Formula & Symmetry & System & Theory & Remark & Result \\
\hline
HfTiO4 & Pc & (010) surface, 9.8 Å film & DFT-LDA & - & ⟨d_NN⟩ 1.883 Å; film thickness measured between the outermost atomic centers 9.499 Å; smallest interatomic separation 1.766 Å \\
MoTiSe4 & Pmma & 2D slab, thickness of 4 layers & PBE+D3(BJ) & - & DOS near E_F (about ±0.2 eV) 0.569 states/eV per atom \\
PtAu & P4/mmm & (110) slab, film 5.9 angstroms in thickness & DFT (PBEsol) & - & specific surface energy 1.67 J/m^2 \\
NiTiGe & Pnma & point defect H_i×, vs. pure elements, 24 atoms/cell & DFT-LDA & doubtful: it includes the strain energy of another functional's geometry & E_f -0.14 eV \\
IrSbS & Pmn21 & point defect Cl_S, on 1 of 8 sublattice sites & PET-OMat-S (machine-learned potential) & - & substitution energy 0.85 eV \\
wurtzite-derived magnesium germanium nitride & - & (100) slab, film 8.2 angstroms in thickness & HSE06@PBE & - & E_vac − E_CBM 3.14 eV \\
ZnSiN2 (zinc silicon nitride) & R3m & (11-20) slab, film 6.2 angstroms in thickness & GLLB-SC & - & calculated band-gap energy 3.11 eV \\
Mg2Ti3O8 & C2/m & (100) surface, 14.6 Å film & DFT (PBE) & - & ionization potential 5.80 eV \\